Task: estimate the PBEsol result for the (001) surface plane of HfCu2BaSe4 (#23) (4.2 Å thick layer).
Answer: electron affinity 3.23 eV

Q: What does vdW-DF3-opt1 give for the (110) surface plane of calcium pyroniobate (#12) (5.5 Å thick layer)?
A: The electron affinity is 3.06 eV.

Task: estimate the optB88-vdW result for the (111) surface of ceria (CeO2) (Fm-3m) (15.6 Å film).
Answer: electron affinity 5.27 eV
As measured, CeO2 (Fm-3m) has an electron affinity of 4 eV (from conduction band minimum versus vacuum).

Task: estimate the N12 result for the (11-20) surface of Hg2Zn3SeTe4 (R3m) (4.4 Å film).
Answer: electron affinity 3.30 eV

Q: What does HSE06 give for the (001) surface plane of TiSc2O5 (#63) (10.0 Å thick layer)?
A: The electron affinity is 3.13 eV.

Task: estimate the HSE06 result for the (11-20) surface plane of YNaSSe (#160) (8.0 Å thick layer).
Answer: electron affinity 2.35 eV

Q: What does PBEsol give for the (11-20) surface plane of BaGeOsO6 (#149) (7.7 Å thick layer)?
A: The electron affinity is 5.04 eV.

Q: What does PBEsol give for the (100) surface of AgCd2GaSe4 (I-42m) (9.0 Å film)?
A: The electron affinity is 4.73 eV.

Task: estimate the PBEsol result for the (010) surface plane of Al2Ga3P5 (#44) (9.6 Å thick layer).
Answer: electron affinity 4.69 eV

Q: What does LDA give for the (100) surface plane of SnCdK2S4 (#82) (18.1 Å thick layer)?
A: The electron affinity is 4.18 eV.

Task: estimate the HSE06 result for the (010) surface of LaCrS3 (Pnma) (5.7 Å film).
Answer: electron affinity 4.55 eV

Task: estimate the HSE06 result for the (001) surface plane of scheelite-type strontium chromate(VI) (6.1 Å thick layer).
Answer: electron affinity 3.86 eV

Q: What does HSE12 give for the (100) surface plane of InHg2CsSe4 (#23) (13.7 Å thick layer)?
A: The electron affinity is 3.22 eV.

Task: estimate the LDA result for the (001) surface plane of Bi2CaO4 (#12) (6.1 Å thick layer).
Answer: electron affinity 3.60 eV

Q: What does MGGAC give for a sheet of Mo2SSe2Te (C2/m) (2 layers)?
A: The electron affinity is 4.79 eV.

Task: estimate the HSE06 result for the (110) surface plane of Ag3KTe2 (#12) (4.3 Å thick layer).
Answer: electron affinity 2.36 eV

Q: What does r²SCAN give for the (100) surface plane of ScSeS (#2) (14.9 Å thick layer)?
A: The electron affinity is 3.83 eV.

Q: What does PBEsol+D3(BJ) give for the (100) surface plane of CaSrGe (#129) (22.0 Å thick layer)?
A: The electron affinity is 2.67 eV.

Task: estimate the vdW-DF-cx result for the (010) surface plane of thallium trifluoride (#62) (7.1 Å thick layer).
Answer: electron affinity 7.45 eV

Task: estimate the SOGGA result for the (010) surface plane of InMgBr3 (#62) (7.8 Å thick layer).
Answer: electron affinity 2.97 eV

Task: estimate the SOGGA result for a freestanding sheet of Mo2WS4Te2 (#8) (1-layer slab).
Answer: electron affinity 3.67 eV

Q: What does r²SCAN give for the (010) surface plane of Tl2Se5 (#12) (12.3 Å thick layer)?
A: The electron affinity is 4.15 eV.

Q: What does PBEsol give for the (0001) surface plane of bismuth triselenide (#167) (13.0 Å thick layer)?
A: The electron affinity is 3.93 eV.

Task: estimate the r²SCAN result for the (100) surface plane of Hg2CdS3 (#44) (10.4 Å thick layer).
Answer: electron affinity 4.78 eV

Task: estimate the TM result for the (100) surface plane of alpha-cristobalite germanium oxide (#92) (10.0 Å thick layer).
Answer: electron affinity 4.65 eV

Q: What does HSE12s give for the (010) surface plane of In2B2PAs3 (#8) (3.7 Å thick layer)?
A: The electron affinity is 3.84 eV.

Q: What does LDA give for a sheet of CdGeBr4 (C2/m) (2 layers)?
A: The electron affinity is 4.31 eV.

Q: What does r²SCAN give for the (110) surface plane of Ru2BaO8 (#12) (9.4 Å thick layer)?
A: The electron affinity is 5.95 eV.

Task: estimate the r²SCAN result for the (101) surface plane of ZnCu2Br4 (#121) (14.9 Å thick layer).
Answer: electron affinity 3.67 eV

Task: estimate the LDA result for the (110) surface plane of CoLiNa2H6 (#225) (7.4 Å thick layer).
Answer: electron affinity 2.94 eV

Task: estimate the PBEsol result for the (001) surface plane of HfAg2BaSe4 (#23) (12.7 Å thick layer).
Answer: electron affinity 3.86 eV

Q: What does TASK give for the (100) surface plane of SnMgCs2Te4 (#121) (9.0 Å thick layer)?
A: The electron affinity is 3.30 eV.